When K2LaIO6 (space group P-31c) is calculated with DD-r²SCANH with spin-orbit coupling, the excess of the least direct gap over the band gap by DD-r2SCANH is 0.00 eV.
We ran DD-r²SCANH on Na3(CO3)F (space group R32) and found that its excess of the least direct gap over the band gap by DD-r2SCANH is 0.00 eV.
We ran DD-r²SCANH with spin-orbit coupling on Ag2TeS3 (space group Cc) and found that its excess of the least direct gap over the band gap by DD-r2SCANH is 0.10 eV.
When Ba3Bi2TeO9 (space group C2) is calculated with DD-r²SCANH with spin-orbit coupling, the excess of the least direct gap over the band gap by DD-r2SCANH is 0.04 eV.
We ran DD-r²SCANH with spin-orbit coupling on Y2(OH)2F4·3H2O (space group C2/m) and found that its excess of the least direct gap over the band gap by DD-r2SCANH is 0.00 eV.
When stannite-type Cu2MgSnS4 is calculated with DD-r²SCANH with spin-orbit coupling, the excess of the least direct gap over the band gap by DD-r2SCANH is 0.00 eV.
We ran DD-r²SCANH with spin-orbit coupling on LuAgF4 (space group P3) and found that its excess of the least direct gap over the band gap by DD-r2SCANH is 0.03 eV.
We ran DD-r²SCANH with spin-orbit coupling on BaZnPH (space group P4/nmm) and found that its excess of the least direct gap over the band gap by DD-r2SCANH is 0.01 eV.
When TlCu2NbS4 (space group Ama2) is calculated with DD-r²SCANH with spin-orbit coupling, the excess of the least direct gap over the band gap by DD-r2SCANH is 0.00 eV.
We ran DD-r²SCANH with spin-orbit coupling on Cs2SrBr2Cl2 (space group I4/mmm) and found that its excess of the least direct gap over the band gap by DD-r2SCANH is 0.00 eV.
When CsBePO4 (space group F-43m) is calculated with DD-r²SCANH with spin-orbit coupling, the excess of the least direct gap over the band gap by DD-r2SCANH is 0.00 eV.
When Rb2TeBr2F4 (space group I4/mmm) is calculated with DD-r²SCANH with spin-orbit coupling, the excess of the least direct gap over the band gap by DD-r2SCANH is 0.00 eV.
When LiTl2ScCl6 (space group Fm-3m) is calculated with DD-r²SCANH with spin-orbit coupling, the excess of the least direct gap over the band gap by DD-r2SCANH is 0.00 eV.
When Y2NbReN6 (space group R3) is calculated with DD-r²SCANH with spin-orbit coupling, the excess of the least direct gap over the band gap by DD-r2SCANH is 0.13 eV.
When MgP4 (space group C2/c) is calculated with DD-r²SCANH, the excess of the least direct gap over the band gap by DD-r2SCANH is 0.14 eV.
We ran DD-r²SCANH with spin-orbit coupling on ordered SrI0.5Cl1.5 (space group P3m1) and found that its excess of the least direct gap over the band gap by DD-r2SCANH is 0.00 eV.
We ran DD-r²SCANH with spin-orbit coupling on CsAg3Se2 (space group C2/m) and found that its excess of the least direct gap over the band gap by DD-r2SCANH is 0.00 eV.
We ran DD-r²SCANH with spin-orbit coupling on rhombohedral LaAlO3 (space group R-3c) and found that its excess of the least direct gap over the band gap by DD-r2SCANH is 0.02 eV.
When Ca5Te3O14 (space group Cmce) is calculated with DD-r²SCANH with spin-orbit coupling, the excess of the least direct gap over the band gap by DD-r2SCANH is 0.12 eV.
When TiGe2O6 (space group P4_2/mnm) is calculated with DD-r²SCANH with spin-orbit coupling, the excess of the least direct gap over the band gap by DD-r2SCANH is 0.00 eV.
When IrOF (space group Pmn2_1) is calculated with DD-r²SCANH with spin-orbit coupling, the excess of the least direct gap over the band gap by DD-r2SCANH is 0.25 eV.
We ran DD-r²SCANH with spin-orbit coupling on Cs3NaLiF5 (space group Cm) and found that its excess of the least direct gap over the band gap by DD-r2SCANH is 0.00 eV.
We ran DD-r²SCANH with spin-orbit coupling on BaYO(BO3) (space group P-6m2) and found that its excess of the least direct gap over the band gap by DD-r2SCANH is 0.00 eV.
We ran DD-r²SCANH on KScSiO4 (space group I-4) and found that its excess of the least direct gap over the band gap by DD-r2SCANH is 0.00 eV.